ScNiB4 [Pbam], r2SCAN structure, axes c < a < b
functional: LAK + Boltzmann transport with a constant mean free path
remark: the same calculation in r2SCAN missed its lab check; the mean Hall coefficient's sign depends on the scattering that is assumed; so anisotropic that a polycrystal's value can lie far from the mean
ordinary weak-field Hall coefficient at 295 K (negative if electron-like) (field along a): -3.21 ×10⁻¹⁰ m³/C
ordinary weak-field Hall coefficient at 295 K (negative if electron-like) (field along b): -3.71 ×10⁻¹⁰ m³/C
ordinary weak-field Hall coefficient at 295 K (negative if electron-like) (field along c): 5.70 ×10⁻¹⁰ m³/C
ordinary weak-field Hall coefficient at 295 K (negative if electron-like) (averaged over directions): -0.410 ×10⁻¹⁰ m³/C

BaIrGe$_3$ [I4mm, No. 107], after r2SCAN structural relaxation
functional: PBEsol + Boltzmann transport with a constant mean free path
remark: the same calculation in r2SCAN missed its lab check; the mean Hall coefficient's sign depends on the scattering that is assumed
ordinary weak-field Hall coefficient at 295 K (negative if electron-like) (field along a): -1.23 ×10⁻¹⁰ m³/C
ordinary weak-field Hall coefficient at 295 K (negative if electron-like) (field along c): 2.44 ×10⁻¹⁰ m³/C
ordinary weak-field Hall coefficient at 295 K (negative if electron-like) (averaged over directions): -0.004 ×10⁻¹⁰ m³/C

LiPd2Tl [I4/mmm]
functional: RPBE + Boltzmann transport with electron-phonon scattering
remark: the same calculation in r2SCAN missed its lab check on Hall coefficients for a constant mean free path; so anisotropic that a polycrystal's value can lie far from the mean
ordinary weak-field Hall coefficient at 295 K (negative if electron-like) (field along a): -1.09 ×10⁻¹⁰ m³/C
ordinary weak-field Hall coefficient at 295 K (negative if electron-like) (field along c): 0.808 ×10⁻¹⁰ m³/C
ordinary weak-field Hall coefficient at 295 K (negative if electron-like) (averaged over directions): -0.455 ×10⁻¹⁰ m³/C
phonon-limited Hall mobility at 295 K (from the means over directions): 7.7 cm²/(V s)

Pd$_7$P$_3$ [R$\bar{3}$, No. 148], after r2SCAN structural relaxation
functional: PBEsol + Boltzmann transport with a constant mean free path
remark: the same calculation in r2SCAN missed its lab check; the mean Hall coefficient's sign depends on the scattering that is assumed
ordinary weak-field Hall coefficient at 295 K (negative if electron-like) (field along a): 0.083 ×10⁻¹⁰ m³/C
ordinary weak-field Hall coefficient at 295 K (negative if electron-like) (field along c): 2.89 ×10⁻¹⁰ m³/C
ordinary weak-field Hall coefficient at 295 K (negative if electron-like) (averaged over directions): 1.02 ×10⁻¹⁰ m³/C

LuAg$_2$ [I4/mmm, No. 139], after r2SCAN structural relaxation
functional: HSE06 + Boltzmann transport with a constant mean free path
remark: the same calculation in r2SCAN missed its lab check
ordinary weak-field Hall coefficient at 295 K (negative if electron-like) (field along a): -2.74 ×10⁻¹⁰ m³/C
ordinary weak-field Hall coefficient at 295 K (negative if electron-like) (field along c): 3.23 ×10⁻¹⁰ m³/C
ordinary weak-field Hall coefficient at 295 K (negative if electron-like) (averaged over directions): -0.748 ×10⁻¹⁰ m³/C

ScAlGe [Cmcm], r2SCAN structure, axes a < c < b
functional: r2SCAN + SOC + Boltzmann transport with a constant relaxation time
remark: the same calculation in r2SCAN missed its lab check on Hall coefficients for a constant mean free path; a component's sign depends on the scattering that is assumed
ordinary weak-field Hall coefficient at 295 K (negative if electron-like) (field along a): -0.515 ×10⁻¹⁰ m³/C
ordinary weak-field Hall coefficient at 295 K (negative if electron-like) (field along b): -3.12 ×10⁻¹⁰ m³/C
ordinary weak-field Hall coefficient at 295 K (negative if electron-like) (field along c): 5.87 ×10⁻¹⁰ m³/C
ordinary weak-field Hall coefficient at 295 K (negative if electron-like) (averaged over directions): 0.745 ×10⁻¹⁰ m³/C

CsCl-type YTl [Pm$\bar{3}$m, No. 221], after r2SCAN structural relaxation
functional: HSE06 + Boltzmann transport with a constant relaxation time
remark: the same calculation in r2SCAN missed its lab check on Hall coefficients for a constant mean free path
ordinary weak-field Hall coefficient at 295 K (negative if electron-like): -6.96 ×10⁻¹⁰ m³/C

MgAl$_2$ [I4$_1$/amd, No. 141], after r2SCAN structural relaxation
functional: LAK + Boltzmann transport with a constant mean free path
remark: the same calculation in r2SCAN missed its lab check
ordinary weak-field Hall coefficient at 295 K (negative if electron-like) (field along a): 0.100 ×10⁻¹⁰ m³/C
ordinary weak-field Hall coefficient at 295 K (negative if electron-like) (field along c): -0.593 ×10⁻¹⁰ m³/C
ordinary weak-field Hall coefficient at 295 K (negative if electron-like) (averaged over directions): -0.131 ×10⁻¹⁰ m³/C

LuAgSi [P$\bar{6}$2m, No. 189], after r2SCAN structural relaxation
functional: PBEsol + Boltzmann transport with a constant mean free path
remark: the same calculation in r2SCAN missed its lab check; so anisotropic that a polycrystal's value can lie far from the mean
ordinary weak-field Hall coefficient at 295 K (negative if electron-like) (field along a): -22.4 ×10⁻¹⁰ m³/C
ordinary weak-field Hall coefficient at 295 K (negative if electron-like) (field along c): 45.7 ×10⁻¹⁰ m³/C
ordinary weak-field Hall coefficient at 295 K (negative if electron-like) (averaged over directions): 0.317 ×10⁻¹⁰ m³/C

gamma-TiCu [P4/nmm], r2SCAN structure
functional: PBEsol + Boltzmann transport with a constant mean free path
remark: the same calculation in r2SCAN missed its lab check; a component's sign depends on the scattering that is assumed
ordinary weak-field Hall coefficient at 295 K (negative if electron-like) (field along a): 1.28 ×10⁻¹⁰ m³/C
ordinary weak-field Hall coefficient at 295 K (negative if electron-like) (field along c): -0.103 ×10⁻¹⁰ m³/C
ordinary weak-field Hall coefficient at 295 K (negative if electron-like) (averaged over directions): 0.817 ×10⁻¹⁰ m³/C

InTaS2 [P63/mmc], r2SCAN structure
functional: r2SCAN + SOC + Boltzmann transport with a constant mean free path
remark: the same calculation in r2SCAN missed its lab check; without dispersion, so weakly bound layers or chains may lie too far apart; so anisotropic that a polycrystal's value can lie far from the mean
ordinary weak-field Hall coefficient at 295 K (negative if electron-like) (field along a): 3.80 ×10⁻¹⁰ m³/C
ordinary weak-field Hall coefficient at 295 K (negative if electron-like) (field along c): -2.54 ×10⁻¹⁰ m³/C
ordinary weak-field Hall coefficient at 295 K (negative if electron-like) (averaged over directions): 1.69 ×10⁻¹⁰ m³/C

LuNi$_4$P$_2$ [P4$_2$/mnm, No. 136], after r2SCAN structural relaxation
functional: r2SCAN + SOC + Boltzmann transport with a constant relaxation time
remark: the same calculation in r2SCAN missed its lab check on Hall coefficients for a constant mean free path
ordinary weak-field Hall coefficient at 295 K (negative if electron-like) (field along a): 4.34 ×10⁻¹⁰ m³/C
ordinary weak-field Hall coefficient at 295 K (negative if electron-like) (field along c): 9.80 ×10⁻¹⁰ m³/C
ordinary weak-field Hall coefficient at 295 K (negative if electron-like) (averaged over directions): 6.16 ×10⁻¹⁰ m³/C

HfIrSn [P$\bar{6}$2m, No. 189], after r2SCAN structural relaxation
functional: r2SCAN + Boltzmann transport with a constant mean free path
remark: this method missed its lab check; so anisotropic that a polycrystal's value can lie far from the mean; numerically unsure, as it hardly conducts in one direction
ordinary weak-field Hall coefficient at 295 K (negative if electron-like) (field along a): 20.0 ×10⁻¹⁰ m³/C
ordinary weak-field Hall coefficient at 295 K (negative if electron-like) (field along c): 86.3 ×10⁻¹⁰ m³/C
ordinary weak-field Hall coefficient at 295 K (negative if electron-like) (averaged over directions): 42.1 ×10⁻¹⁰ m³/C

CaAuIn [Pnma, No. 62], relaxed using the r2SCAN functional, b the shortest axis and c the longest
functional: HSE06 + Boltzmann transport with a constant relaxation time
remark: the same calculation in r2SCAN missed its lab check on Hall coefficients for a constant mean free path
ordinary weak-field Hall coefficient at 295 K (negative if electron-like) (field along a): 4.01 ×10⁻¹⁰ m³/C
ordinary weak-field Hall coefficient at 295 K (negative if electron-like) (field along b): -5.75 ×10⁻¹⁰ m³/C
ordinary weak-field Hall coefficient at 295 K (negative if electron-like) (field along c): -3.53 ×10⁻¹⁰ m³/C
ordinary weak-field Hall coefficient at 295 K (negative if electron-like) (averaged over directions): -1.76 ×10⁻¹⁰ m³/C

Zr$_5$Pt$_3$ [P6$_3$/mcm, No. 193], after r2SCAN structural relaxation
functional: r2SCAN + SOC + Boltzmann transport with a constant mean free path
remark: the same calculation in r2SCAN missed its lab check; may not be converged; so anisotropic that a polycrystal's value can lie far from the mean
ordinary weak-field Hall coefficient at 295 K (negative if electron-like) (field along a): -2.60 ×10⁻¹⁰ m³/C
ordinary weak-field Hall coefficient at 295 K (negative if electron-like) (field along c): 3.67 ×10⁻¹⁰ m³/C
ordinary weak-field Hall coefficient at 295 K (negative if electron-like) (averaged over directions): -0.510 ×10⁻¹⁰ m³/C

LuRuGe [Pnma], r2SCAN structure, axes b < a < c
functional: LAK + Boltzmann transport with a constant mean free path
remark: the same calculation in r2SCAN missed its lab check; so anisotropic that a polycrystal's value can lie far from the mean
ordinary weak-field Hall coefficient at 295 K (negative if electron-like) (field along a): 3.67 ×10⁻¹⁰ m³/C
ordinary weak-field Hall coefficient at 295 K (negative if electron-like) (field along b): 6.12 ×10⁻¹⁰ m³/C
ordinary weak-field Hall coefficient at 295 K (negative if electron-like) (field along c): 4.91 ×10⁻¹⁰ m³/C
ordinary weak-field Hall coefficient at 295 K (negative if electron-like) (averaged over directions): 4.90 ×10⁻¹⁰ m³/C